Relaxed structures from a DFT study of interstitial H near the interface of SiO2 on relaxed Si0.25Ge0.75(001)

They can include metastable forms and reference structures, such as a clean host or a free molecule. Learned potentials proposed many of the starting structures, and made any amorphous part.

A periodic cell (Ge70H5O72Si66, net moment 1 μB), relaxed in r2SCAN:
213
Lattice="11.2212 0 0 0 11.2212 0 0.0683 0.5976 30.4881" pbc="T T T"
H 2.687 8.486 0.009
H 3.287 0.562 0.104
O 10.592 5.594 0.127
O 11.19 0.331 0.393
Ge 6.747 1.206 0.433
Ge 1.682 7.452 0.509
O 5.147 9.531 0.474
Si 4.783 4.854 0.695
Si 6.635 6.484 0.675
Si 10.113 10.393 0.822
Si 1 1.501 0.88
Si 9.623 4.555 0.917
Si 5.77 8.519 1.629
Ge 5.654 2.939 1.88
Ge 2.899 5.834 1.882
Ge 8.355 0.214 2.005
Ge 0.079 8.655 1.976
Ge 11.037 3.076 2.134
Si 2.582 0.401 2.219
Ge 8.251 5.831 2.308
Ge 4.263 7.334 3.26
Ge 7.003 9.878 3.282
Ge 4.178 1.683 3.394
Ge 1.44 4.447 3.353
Ge 9.82 7.31 3.435
Ge 9.68 1.629 3.524
Ge 1.411 10.013 3.494
Ge 6.966 4.235 3.56
Ge 5.576 0.128 4.707
Si 2.806 3.075 4.802
Ge 5.527 5.798 4.773
Ge 11.218 5.821 4.787
Si 2.879 8.639 4.788
Si 8.418 8.66 4.812
Ge 11.139 0.177 4.857
Si 8.394 2.987 4.973
Ge 7.029 7.199 6.137
Ge 6.971 1.534 6.202
Ge 1.412 1.629 6.151
Si 4.146 4.432 6.2
Si 9.829 4.407 6.201
Ge 1.434 7.245 6.155
Si 4.208 10.008 6.166
Si 9.756 10.004 6.23
Ge 5.605 8.62 7.547
Ge 2.82 0.185 7.556
Ge 8.399 0.165 7.626
Ge 5.558 3.003 7.559
Ge 11.219 3.015 7.579
Ge 2.784 5.811 7.599
Ge 8.43 5.795 7.574
Ge 11.202 8.624 7.575
Ge 4.178 1.608 9.015
Ge 9.816 1.603 9.006
Ge 1.406 4.383 9.021
Ge 7.028 4.362 8.987
Ge 4.197 7.231 8.992
Ge 9.799 7.215 9.015
Ge 1.423 9.999 9.004
Ge 7.004 9.977 9.025
Si 2.817 3.015 10.405
Si 8.444 2.996 10.388
Ge 5.586 5.776 10.379
Ge 11.184 5.761 10.415
Si 2.826 8.613 10.4
Si 8.404 8.609 10.399
Ge 5.597 11.403 10.421
Ge 11.221 11.398 10.421
Si 9.785 9.977 11.74
Ge 1.443 1.626 11.802
Ge 7.061 1.618 11.791
Si 9.796 4.344 11.786
Si 4.193 4.385 11.767
Ge 1.428 7.175 11.761
Ge 7.006 7.197 11.772
Si 4.206 9.982 11.769
Ge 8.399 5.738 13.145
Ge 11.157 8.559 13.089
Ge 11.223 3.02 13.217
Ge 5.636 3.071 13.161
Ge 2.809 5.731 13.2
Ge 5.564 8.585 13.188
Ge 2.88 11.402 13.161
Ge 8.463 11.378 13.179
Ge 1.37 9.966 14.421
Ge 9.816 7.096 14.548
Ge 4.328 1.615 14.576
Ge 9.829 1.604 14.627
Ge 4.127 7.193 14.634
Ge 7.07 9.926 14.573
Ge 1.439 4.35 14.719
Ge 6.982 4.472 14.681
Si 8.493 8.534 15.927
Si 2.651 8.601 15.911
Si 2.874 2.879 16.039
Si 8.418 3.024 15.97
Ge 0.063 11.351 15.955
Ge 5.747 11.371 15.991
Ge 11.232 5.822 16.118
Ge 5.556 5.93 16.143
Ge 3.761 10.373 17.025
Si 2.028 0.865 17.11
Si 10.302 9.503 17.104
Si 0.831 7.83 17.248
Si 7.225 1.545 17.324
Si 4.275 4.289 17.372
Si 7.056 7.392 17.434
Ge 9.908 4.199 17.459
H 10.93 3.153 17.929
O 8.441 0.895 18.256
O 7.75 6.266 18.372
Si 5.559 2.651 18.525
O 3.316 5.065 18.5
O 6.5 8.538 18.487
H 3.964 10.016 18.495
O 9.877 9.911 18.646
O 1.85 0.809 18.77
O 4.369 1.59 18.937
O 1.04 7.687 18.893
Si 8.899 5.489 19.198
Si 9.013 11.078 19.361
O 0.907 5.189 19.627
Si 2.943 1.563 19.701
O 9.963 6.594 19.75
Si 2.402 4.606 19.757
O 2.312 3.024 19.872
O 6.231 3.137 19.918
Si 0.343 6.675 19.95
Si 6.674 9.162 19.977
O 7.7 10.405 20.035
O 9.991 0.599 20.44
O 8.182 4.798 20.483
O 5.229 9.673 20.531
Si 6.745 4.232 20.97
O 5.618 5.393 21.026
O 7.21 8.031 21.027
O 3.216 0.928 21.142
O 3.002 5.123 21.152
O 4.017 7.483 21.312
O 0.696 7.1 21.46
Si 4.264 5.937 21.705
Si 4.457 8.965 21.778
Si 10.579 11.429 21.91
O 10.069 9.912 22.126
O 0.969 11.411 22.149
O 3.162 9.799 22.247
O 6.927 3.466 22.366
Si 2.576 11.315 22.356
Si 6.995 7.987 22.638
O 9.931 1.21 22.992
Si 0.548 6.839 23.043
O 5.584 8.757 22.954
O 6.968 6.452 23.137
O 4.274 5.726 23.308
O 11.083 5.42 23.393
O 8.192 8.682 23.438
Si 9.732 9.116 23.483
O 10.789 7.936 23.679
O 3.091 0.686 23.77
O 1.983 6.921 23.762
Si 6.622 3.01 23.879
O 5.2 2.264 23.992
O 7.74 1.931 24.331
Si 9.358 1.915 24.326
O 9.838 3.433 24.331
Si 3.229 6.182 24.462
Si 7.244 5.875 24.633
Si 10.182 4.952 24.653
O 9.874 10.062 24.746
Si 4.128 1.371 24.81
O 6.658 4.369 24.775
O 8.842 5.836 24.834
O 2.781 4.881 25.296
O 3.943 7.241 25.434
O 9.907 1.207 25.675
O 6.566 6.907 25.684
O 3.274 2.352 25.764
O 4.887 11.523 25.769
O 11.004 5.067 26.036
Si 10.394 10.918 25.973
O 0.789 10.826 26.118
Si 3.251 3.82 26.416
Si 5.224 7.516 26.376
O 5.269 9.095 26.653
O 4.687 4.224 27.037
Si 4.694 10.551 27.06
O 9.735 10.305 27.317
O 3.098 10.538 27.394
Si 1.581 11.055 27.528
Si 10.764 5.064 27.628
O 2.243 3.825 27.656
O 5.054 6.734 27.785
O 1.349 1.383 27.89
O 9.257 5.585 27.96
O 11 3.57 28.246
Si 5.252 5.179 28.206
O 0.61 6.103 28.29
O 6.813 4.772 28.352
O 5.543 10.993 28.384
Si 1.239 2.872 28.466
Si 10.424 9.773 28.675
O 0.785 10.185 28.653
O 10.39 8.177 28.874
Si 8.079 5.471 29.062
Si 0.211 7.096 29.514
O 4.503 4.995 29.629
O 7.532 6.882 29.708
O 3.804 0.894 29.772
H 7.564 2.459 29.77
O 9.596 10.44 29.89
Si 5.268 11.422 29.945
O 1.63 2.857 30.035
O 8.664 4.538 30.271

A periodic cell (Ge70H5O72Si66, charge +1), relaxed in r2SCAN:
213
Lattice="11.2212 0 0 0 11.2212 0 0.0683 0.5976 30.4881" pbc="T T T"
O 10.595 5.541 0.107
O 11.187 0.394 0.278
O 3.569 11.213 0.395
Ge 6.693 1.191 0.484
Ge 1.679 7.433 0.453
O 5.314 9.334 0.488
Si 4.784 4.826 0.714
Si 6.665 6.405 0.702
Si 10.121 10.427 0.78
Si 9.617 4.515 0.9
Si 0.969 1.486 0.953
Si 5.876 8.392 1.712
Si 2.817 0.378 1.839
Ge 5.696 2.954 1.921
Ge 2.909 5.84 1.87
Ge 0.119 8.68 1.922
Ge 8.371 0.208 2.006
Ge 11.037 3.089 2.148
Ge 8.299 5.789 2.315
Ge 4.212 1.627 3.338
Ge 4.319 7.274 3.287
Ge 7.073 9.833 3.302
Ge 1.595 10.031 3.309
Ge 1.481 4.436 3.35
Ge 9.876 7.303 3.396
Ge 9.717 1.591 3.531
Ge 7.026 4.214 3.588
Ge 5.618 0.094 4.686
Si 2.933 8.632 4.743
Ge 0.058 0.144 4.754
Si 2.845 3.017 4.761
Ge 0.036 5.815 4.772
Ge 5.579 5.755 4.798
Si 8.493 8.627 4.815
Si 8.449 2.958 4.988
Ge 1.454 1.608 6.138
Ge 1.485 7.24 6.125
Ge 7.079 7.182 6.139
Ge 7.013 1.501 6.192
Si 4.189 4.374 6.18
Si 9.874 4.398 6.199
Si 4.249 9.986 6.15
Si 9.868 9.986 6.171
Ge 2.863 0.165 7.545
Ge 5.647 8.604 7.538
Ge 0.04 2.997 7.568
Ge 5.601 2.969 7.557
Ge 2.829 5.783 7.564
Ge 8.47 5.776 7.577
Ge 0.039 8.605 7.564
Ge 8.478 11.355 7.581
Ge 4.217 1.585 9.014
Ge 9.854 1.585 8.992
Ge 7.062 4.343 8.984
Ge 1.448 4.37 9.006
Ge 4.236 7.205 8.974
Ge 9.843 7.203 9.007
Ge 1.466 9.983 9
Ge 7.064 9.961 8.998
Si 2.853 3.001 10.398
Si 8.479 2.975 10.381
Ge 11.223 5.745 10.406
Ge 5.62 5.759 10.376
Si 2.867 8.591 10.39
Si 8.444 8.594 10.392
Ge 0.035 11.383 10.414
Ge 5.648 11.382 10.406
Si 9.816 9.966 11.739
Ge 1.472 1.617 11.798
Ge 7.093 1.604 11.79
Si 9.827 4.332 11.779
Si 4.221 4.372 11.766
Ge 1.461 7.162 11.758
Ge 7.039 7.186 11.768
Si 4.246 9.966 11.757
Ge 8.429 5.727 13.143
Ge 11.187 8.546 13.087
Ge 11.248 3.011 13.218
Ge 5.663 3.058 13.159
Ge 2.833 5.718 13.203
Ge 5.594 8.574 13.189
Ge 2.913 11.389 13.151
Ge 8.492 11.368 13.183
Ge 1.396 9.959 14.417
Ge 4.346 1.61 14.576
Ge 9.848 1.602 14.635
Ge 9.84 7.089 14.552
Ge 4.147 7.187 14.635
Ge 7.092 9.921 14.578
Ge 1.454 4.344 14.728
Ge 7.005 4.464 14.682
Si 8.512 8.524 15.932
Si 2.669 8.595 15.915
Si 2.888 2.871 16.045
Si 8.434 3.023 15.984
Ge 0.087 11.345 15.952
Ge 5.762 11.368 15.993
Ge 11.246 5.818 16.136
Ge 5.571 5.918 16.143
Ge 3.778 10.369 17.027
Si 2.045 0.856 17.122
Si 10.315 9.508 17.107
Si 7.22 1.552 17.334
Si 0.842 7.834 17.258
Si 4.273 4.295 17.384
Si 7.065 7.384 17.435
Ge 9.909 4.206 17.489
H 10.93 3.161 17.965
O 8.428 0.895 18.27
O 7.744 6.27 18.399
Si 5.555 2.664 18.545
O 3.312 5.081 18.507
O 6.495 8.542 18.469
H 3.982 10.013 18.495
O 9.892 9.928 18.648
O 1.867 0.797 18.783
O 1.033 7.708 18.909
O 4.375 1.602 18.981
Si 8.891 5.5 19.234
Si 9.01 11.078 19.366
Si 2.934 1.582 19.717
O 0.903 5.219 19.655
O 2.283 3.039 19.845
Si 2.392 4.621 19.761
O 9.953 6.609 19.781
O 6.228 3.173 19.931
Si 0.335 6.704 19.971
Si 6.657 9.161 19.96
O 7.708 10.382 20.041
O 9.973 0.615 20.451
O 8.167 4.826 20.531
O 5.212 9.693 20.502
Si 6.716 4.268 20.992
O 5.598 5.437 21.045
O 7.151 8.014 21.018
O 3.182 0.993 21.187
O 2.996 5.107 21.17
O 3.962 7.507 21.261
O 0.682 7.145 21.484
Si 4.23 5.976 21.698
Si 4.412 8.986 21.73
Si 10.551 11.452 21.923
O 10.048 9.931 22.132
O 3.114 9.817 22.195
O 0.937 11.447 22.19
O 6.839 3.509 22.404
Si 2.546 11.332 22.367
Si 6.928 7.998 22.625
O 5.518 8.773 22.928
O 9.878 1.213 23.014
Si 0.506 6.893 23.063
O 6.898 6.484 23.184
O 4.232 5.837 23.314
O 11.035 5.47 23.393
O 8.13 8.7 23.404
Si 9.663 9.139 23.472
O 10.732 7.976 23.708
O 3.088 0.628 23.809
O 1.925 6.993 23.821
Si 6.556 3.053 23.918
O 5.159 2.261 24.081
Si 9.297 1.941 24.326
O 9.803 3.452 24.312
O 7.685 1.98 24.35
Si 3.211 6.293 24.481
Si 10.122 4.977 24.629
Si 7.176 5.921 24.679
O 9.726 10.09 24.742
O 6.577 4.414 24.822
Si 4.075 1.357 24.863
O 8.781 5.85 24.857
O 2.8 4.971 25.316
O 3.921 7.352 25.472
O 9.802 1.235 25.703
O 3.162 2.379 25.73
O 6.522 6.963 25.752
O 4.775 11.556 25.929
O 10.956 5.061 26.014
Si 10.238 10.927 25.976
O 0.637 10.841 26.115
Si 3.219 3.846 26.372
Si 5.179 7.566 26.465
O 5.215 9.133 26.893
O 4.632 4.157 27.082
Si 4.53 10.577 27.209
O 9.598 10.279 27.318
O 2.92 10.449 27.384
Si 1.43 10.997 27.513
O 2.165 3.835 27.6
Si 10.682 5.079 27.59
O 4.973 6.685 27.819
O 1.302 1.341 27.94
O 9.175 5.558 27.929
O 10.911 3.556 28.21
Si 5.189 5.135 28.236
Si 1.132 2.863 28.307
O 0.538 6.093 28.26
O 6.745 4.732 28.405
O 5.059 11.178 28.642
Si 10.289 9.739 28.673
O 0.645 10.16 28.651
O 10.29 8.146 28.897
Si 8.037 5.428 29.071
Si 0.162 7.086 29.499
H 7.438 2.328 29.718
O 4.417 4.907 29.659
O 7.53 6.847 29.714
O 1.66 2.933 29.95
O 9.517 10.455 29.893
H 2.42 3.533 30.072
O 8.662 4.486 30.252
Si 5.103 11.369 30.276
H 2.759 9.029 30.381

A periodic cell (Ge70H5O72Si66, charge +1), relaxed in r2SCAN:
213
Lattice="11.2212 0 0 0 11.2212 0 0.0683 0.5976 30.4881" pbc="T T T"
O 10.528 5.588 0.067
O 3.49 0.192 0.315
O 11.112 0.34 0.341
Ge 6.671 1.206 0.486
Ge 1.649 7.436 0.458
O 5.114 9.431 0.607
Si 4.778 4.852 0.691
Si 6.638 6.454 0.68
Si 10.053 10.37 0.811
Si 9.579 4.563 0.896
Si 0.896 1.459 0.958
Si 5.815 8.43 1.721
Si 2.765 0.397 1.87
Ge 5.676 2.978 1.912
Ge 2.898 5.841 1.854
Ge 0.084 8.651 1.94
Ge 8.325 0.199 2.016
Ge 11.017 3.129 2.099
Ge 8.258 5.832 2.314
Ge 4.201 1.64 3.336
Ge 1.471 4.436 3.333
Ge 4.305 7.257 3.289
Ge 7.036 9.837 3.318
Ge 1.584 9.999 3.305
Ge 9.855 7.295 3.423
Ge 9.715 1.601 3.493
Ge 7.018 4.22 3.578
Ge 5.594 0.103 4.694
Ge 0.052 0.15 4.733
Si 2.927 8.62 4.746
Si 2.83 3.022 4.758
Ge 0.026 5.802 4.774
Ge 5.57 5.75 4.8
Si 8.472 8.633 4.822
Si 8.447 2.958 4.967
Ge 1.441 1.608 6.132
Ge 1.473 7.234 6.125
Ge 7.063 7.183 6.143
Ge 7.007 1.508 6.183
Si 4.176 4.375 6.18
Si 9.862 4.392 6.198
Si 4.231 9.986 6.154
Si 9.858 9.995 6.163
Ge 2.846 0.166 7.546
Ge 5.633 8.606 7.54
Ge 0.029 2.994 7.568
Ge 5.593 2.97 7.553
Ge 2.819 5.782 7.568
Ge 8.46 5.775 7.575
Ge 0.028 8.608 7.556
Ge 8.469 11.361 7.577
Ge 4.21 1.584 9.01
Ge 9.845 1.584 8.995
Ge 7.053 4.343 8.984
Ge 1.439 4.366 9.007
Ge 4.226 7.205 8.977
Ge 9.835 7.203 9.002
Ge 1.453 9.982 9
Ge 7.057 9.962 8.995
Si 2.847 2.999 10.398
Si 8.47 2.976 10.382
Ge 11.215 5.745 10.405
Ge 5.612 5.759 10.377
Si 2.857 8.591 10.391
Si 8.436 8.593 10.39
Ge 0.025 11.381 10.416
Ge 5.641 11.381 10.404
Si 9.808 9.963 11.74
Ge 1.466 1.614 11.799
Ge 7.085 1.603 11.79
Si 9.82 4.331 11.779
Si 4.215 4.371 11.767
Ge 1.453 7.16 11.758
Ge 7.032 7.186 11.769
Si 4.239 9.965 11.757
Ge 8.422 5.724 13.145
Ge 11.181 8.544 13.088
Ge 11.242 3.009 13.218
Ge 5.657 3.056 13.161
Ge 2.827 5.717 13.204
Ge 5.588 8.573 13.19
Ge 2.907 11.387 13.155
Ge 8.485 11.367 13.183
Ge 1.392 9.954 14.421
Ge 4.34 1.609 14.58
Ge 9.844 1.598 14.635
Ge 9.837 7.085 14.553
Ge 4.141 7.185 14.637
Ge 7.087 9.921 14.579
Ge 1.45 4.341 14.729
Ge 6.999 4.46 14.685
Si 8.508 8.522 15.928
Si 2.664 8.59 15.921
Si 8.431 3.018 15.986
Ge 0.082 11.341 15.955
Ge 5.757 11.368 15.996
Si 2.883 2.87 16.05
Ge 11.244 5.815 16.138
Ge 5.564 5.917 16.146
Ge 3.775 10.366 17.03
Si 2.041 0.853 17.125
Si 10.312 9.498 17.106
Si 7.218 1.549 17.34
Si 0.84 7.827 17.27
Si 4.268 4.294 17.391
Si 7.064 7.381 17.431
Ge 9.91 4.201 17.488
H 10.931 3.157 17.964
O 8.422 0.883 18.274
O 7.746 6.267 18.391
Si 5.554 2.664 18.549
O 3.31 5.073 18.523
O 6.497 8.54 18.466
H 3.981 10.01 18.499
O 9.885 9.913 18.646
O 1.864 0.792 18.786
O 1.028 7.7 18.922
O 4.369 1.6 18.969
Si 8.89 5.495 19.23
Si 9.01 11.066 19.367
Si 2.935 1.576 19.717
O 0.905 5.216 19.681
Si 2.392 4.612 19.779
O 9.95 6.602 19.784
O 2.279 3.029 19.855
O 6.21 3.17 19.943
Si 0.33 6.7 19.989
Si 6.664 9.145 19.963
O 7.713 10.368 20.051
O 9.986 0.603 20.439
O 8.163 4.816 20.522
O 5.22 9.673 20.511
Si 6.718 4.261 21
O 7.159 7.987 21.006
O 5.603 5.432 21.068
O 3.203 0.98 21.181
O 3.002 5.089 21.19
O 3.953 7.494 21.274
O 0.658 7.144 21.506
Si 4.231 5.965 21.718
Si 4.423 8.968 21.743
Si 10.572 11.448 21.91
O 10.064 9.932 22.136
O 3.141 9.817 22.22
O 0.958 11.438 22.178
O 6.864 3.499 22.407
Si 2.566 11.331 22.37
Si 6.948 7.964 22.615
O 5.536 8.731 22.929
O 9.905 1.219 22.993
Si 0.526 6.928 23.097
O 6.95 6.453 23.185
O 4.237 5.83 23.335
O 8.147 8.681 23.382
O 11.099 5.501 23.485
Si 9.665 9.152 23.479
O 10.756 8.014 23.745
O 3.097 0.65 23.808
O 1.965 7.065 23.81
Si 6.591 3.047 23.924
O 5.192 2.26 24.08
O 9.795 3.473 24.244
Si 9.326 1.95 24.303
O 7.714 1.963 24.351
Si 3.226 6.34 24.492
Si 10.154 4.961 24.674
Si 7.225 5.917 24.692
O 9.661 10.118 24.742
O 6.633 4.407 24.831
Si 4.075 1.397 24.858
O 8.828 5.859 24.909
O 2.767 5.059 25.364
O 3.963 7.406 25.453
O 9.868 1.267 25.679
O 3.167 2.46 25.674
O 6.558 6.98 25.737
Si 10.233 10.94 25.961
O 4.74 11.606 25.958
O 10.962 4.91 26.078
O 0.627 10.766 26.081
Si 3.221 3.9 26.372
Si 5.222 7.604 26.445
O 5.265 9.175 26.874
O 4.652 4.212 27.045
Si 4.52 10.583 27.206
O 9.584 10.342 27.323
O 2.913 10.383 27.362
Si 1.434 10.974 27.465
O 2.211 3.831 27.633
Si 10.731 5.024 27.658
O 1.37 1.343 27.789
O 5.009 6.733 27.8
O 9.227 5.522 27.974
Si 5.222 5.177 28.204
Si 1.218 2.821 28.34
O 6.778 4.76 28.341
O 0.571 6.094 28.261
O 11.006 3.546 28.375
Si 10.283 9.766 28.659
O 0.63 10.229 28.654
O 5.008 11.182 28.659
O 10.321 8.165 28.813
Si 8.041 5.436 29.07
Si 0.156 7.102 29.472
O 4.482 4.955 29.631
H 7.416 2.32 29.711
O 7.524 6.86 29.703
O 9.484 10.4 29.906
H 2.646 2.099 29.974
O 1.8 2.633 29.953
O 8.613 4.497 30.281
Si 5.04 11.428 30.285
H 2.712 9.058 30.404

A periodic cell (Ge70H5O72Si66, charge +1), relaxed in r2SCAN:
213
Lattice="11.2212 0 0 0 11.2212 0 0.0683 0.5976 30.4881" pbc="T T T"
O 10.542 5.594 0.079
O 3.52 0.155 0.265
O 11.131 0.326 0.364
Ge 6.728 1.224 0.493
Ge 1.658 7.428 0.46
O 5.11 9.459 0.642
Si 4.782 4.855 0.684
Si 6.645 6.453 0.677
Si 0.929 1.506 0.846
Si 10.072 10.37 0.816
Si 9.596 4.555 0.893
Si 5.821 8.425 1.739
Ge 5.679 2.98 1.907
Ge 2.899 5.831 1.857
Ge 0.08 8.634 1.937
Ge 8.35 0.188 2.036
Si 2.683 0.427 1.979
Ge 11.028 3.1 2.091
Ge 8.266 5.823 2.308
Ge 4.223 1.639 3.347
Ge 1.463 4.425 3.327
Ge 4.299 7.251 3.292
Ge 7.043 9.834 3.328
Ge 1.55 9.973 3.339
Ge 9.856 7.284 3.428
Ge 9.721 1.614 3.501
Ge 7.022 4.221 3.581
Ge 5.603 0.094 4.708
Ge 0.037 0.159 4.754
Si 2.828 3.024 4.76
Ge 5.571 5.749 4.801
Ge 0.03 5.793 4.777
Si 2.929 8.612 4.759
Si 8.477 8.626 4.828
Si 8.446 2.957 4.975
Ge 1.448 1.606 6.139
Ge 1.472 7.226 6.132
Ge 7.066 7.178 6.148
Ge 7.01 1.507 6.194
Si 4.179 4.372 6.183
Si 9.864 4.389 6.203
Si 4.232 9.982 6.163
Si 9.855 9.989 6.176
Ge 5.636 8.6 7.545
Ge 2.849 0.163 7.554
Ge 0.031 2.992 7.573
Ge 5.593 2.968 7.56
Ge 2.821 5.777 7.573
Ge 8.463 5.772 7.581
Ge 0.03 8.603 7.564
Ge 8.469 11.358 7.587
Ge 4.211 1.582 9.017
Ge 9.848 1.581 9
Ge 7.055 4.341 8.989
Ge 1.441 4.364 9.013
Ge 4.228 7.201 8.982
Ge 9.836 7.201 9.009
Ge 1.455 9.979 9.006
Ge 7.057 9.959 9.002
Si 2.848 2.997 10.403
Si 8.472 2.974 10.386
Ge 11.217 5.743 10.409
Ge 5.614 5.757 10.382
Si 2.859 8.588 10.395
Si 8.438 8.591 10.396
Ge 0.028 11.379 10.422
Ge 5.642 11.38 10.41
Si 9.81 9.962 11.744
Ge 1.468 1.612 11.804
Ge 7.088 1.602 11.794
Si 9.822 4.329 11.783
Si 4.216 4.369 11.771
Ge 1.455 7.158 11.762
Ge 7.034 7.184 11.773
Si 4.24 9.963 11.761
Ge 8.424 5.723 13.147
Ge 11.183 8.543 13.092
Ge 11.244 3.008 13.221
Ge 5.659 3.055 13.164
Ge 2.829 5.715 13.207
Ge 5.589 8.572 13.192
Ge 2.909 11.386 13.157
Ge 8.487 11.366 13.187
Ge 1.393 9.955 14.423
Ge 4.343 1.607 14.582
Ge 9.845 1.598 14.638
Ge 9.838 7.084 14.555
Ge 4.143 7.184 14.639
Ge 7.088 9.92 14.581
Ge 1.451 4.341 14.732
Ge 7.001 4.46 14.687
Si 8.51 8.522 15.93
Si 2.667 8.592 15.92
Si 8.433 3.019 15.988
Ge 0.084 11.341 15.957
Ge 5.76 11.366 15.998
Si 2.886 2.87 16.051
Ge 11.245 5.814 16.139
Ge 5.566 5.917 16.147
Ge 3.776 10.366 17.031
Si 2.043 0.854 17.126
Si 10.313 9.5 17.108
Si 7.221 1.549 17.339
Si 0.842 7.829 17.265
Si 4.271 4.294 17.391
Si 7.064 7.383 17.432
Ge 9.911 4.201 17.491
H 10.933 3.156 17.964
O 8.428 0.886 18.27
O 7.747 6.267 18.389
Si 5.557 2.663 18.549
O 3.31 5.078 18.516
O 6.497 8.541 18.466
H 3.982 10.009 18.5
O 9.886 9.916 18.647
O 1.865 0.795 18.785
O 1.033 7.703 18.915
O 4.372 1.601 18.97
Si 8.891 5.498 19.231
Si 9.011 11.069 19.368
Si 2.937 1.579 19.718
O 0.904 5.219 19.67
Si 2.393 4.617 19.774
O 9.953 6.608 19.777
O 2.283 3.034 19.85
O 6.223 3.168 19.938
Si 0.333 6.703 19.982
Si 6.662 9.15 19.962
O 7.71 10.375 20.045
O 9.985 0.605 20.442
O 8.166 4.823 20.523
O 5.218 9.676 20.509
Si 6.722 4.262 20.998
O 7.161 7.995 21.006
O 5.599 5.427 21.058
O 3.201 0.983 21.181
O 2.998 5.099 21.182
O 3.962 7.496 21.281
O 0.667 7.151 21.495
Si 4.233 5.964 21.717
Si 4.425 8.973 21.746
Si 10.568 11.451 21.915
O 10.059 9.936 22.14
O 3.141 9.82 22.22
O 0.956 11.439 22.176
O 6.867 3.5 22.403
Si 2.564 11.334 22.37
Si 6.95 7.972 22.615
O 5.542 8.747 22.93
O 9.905 1.225 22.997
Si 0.525 6.919 23.083
O 6.937 6.457 23.173
O 4.238 5.816 23.332
O 11.078 5.494 23.444
O 8.152 8.676 23.387
Si 9.672 9.148 23.483
O 10.764 8.009 23.735
O 3.093 0.655 23.807
O 1.961 7.036 23.803
Si 6.59 3.047 23.92
O 5.189 2.262 24.07
Si 9.327 1.952 24.311
O 9.801 3.472 24.269
O 7.713 1.967 24.35
Si 3.222 6.316 24.49
Si 10.153 4.973 24.66
Si 7.219 5.917 24.677
O 6.627 4.408 24.823
O 9.678 10.106 24.752
Si 4.075 1.401 24.854
O 8.821 5.864 24.885
O 2.773 5.036 25.363
O 3.954 7.391 25.445
O 9.863 1.258 25.681
O 3.176 2.447 25.692
O 6.553 6.979 25.724
O 4.756 11.597 25.936
Si 10.247 10.937 25.967
O 10.974 4.979 26.052
O 0.641 10.771 26.091
Si 3.214 3.889 26.396
Si 5.215 7.592 26.432
O 5.255 9.165 26.856
O 4.66 4.205 27.045
Si 4.529 10.579 27.18
O 9.596 10.343 27.33
O 2.928 10.426 27.392
Si 1.439 11.015 27.478
Si 10.745 5.032 27.637
O 2.216 3.843 27.652
O 1.361 1.373 27.788
O 5.013 6.73 27.793
O 9.239 5.546 27.966
Si 5.231 5.173 28.197
O 10.998 3.554 28.316
O 6.79 4.765 28.337
O 0.58 6.103 28.259
Si 1.233 2.841 28.416
O 5.077 11.163 28.633
Si 10.3 9.776 28.667
O 0.644 10.243 28.663
O 10.334 8.176 28.831
Si 8.057 5.446 29.059
Si 0.164 7.1 29.471
O 4.498 4.961 29.629
H 7.46 2.328 29.707
O 7.529 6.865 29.703
O 9.492 10.406 29.914
O 1.738 2.672 29.965
H 3.164 1.433 30.181
Si 5.171 11.403 30.241
O 8.624 4.505 30.274
H 2.725 9.059 30.429
